monoclinic HfO2 (space group P21/c), C on O's site next to interstitial H, on the O site with 3 Hf neighbours at a mean 2.08 Å, net spin 0 μB at charge +1 and 1 μB at charge 0 / HSE06 hybrid DFT (remark: it has rearranged away from the named sites; a lower electronic state was found; one charge is never the lowest (negative U); other motions may carry the capture; the carrier changes its orbital on the way; one vibration describes it poorly; the host also self-traps holes; from an extrapolated curve; such barriers missed their lab check, and real ones can be far lower) / nonradiative hole capture barrier in the Marcus approximation, charge state 0 before capture 0.01 eV